[ωB97X-D3(BJ)] gas-phase insertion reaction of SiH2 with RuCl4 giving Ru(SiH2Cl)Cl3: Ru Hirshfeld charge (product) = 0.42 e, Si Hirshfeld charge (product) = 0.23 e